Calculated properties

| formula | symmetry | case | functional | result |
|---|---|---|---|---|
| La2Sb2O4I3Br | I4mm | - | rev-vdW-DF2 | hole mass (harmonic mean over directions) 1.218 m_e |
| In3AlRh2Cu2Fe4Hf4 | Fmm2 | (001) plane strained biaxially by +0.5% | GGA-PBEsol | lattice constant a 8.797 Å; lattice constant b 8.824 Å; lattice constant c 12.49 Å; density 11.24 g/cm³; mean distance to the nearest neighbour 2.637 Å; shortest distance from Al to its first shell of neighbours 2.570 Å |
| Ca2TeF2 | P-3m1 | -0.5% biaxial strain in the (11-20) plane | vdW-DF2 | volume 22 Å³ per atom |
| Co3Al3Ti2 | R-3m | - | r²SCAN | density 5.587 g/cm³; mean distance to the nearest neighbour 2.465 Å; lattice constant a 5.366 Å; lattice constant c 25.28 Å; mean distance from the Co site to its 12 nearest neighbours 2.597 Å |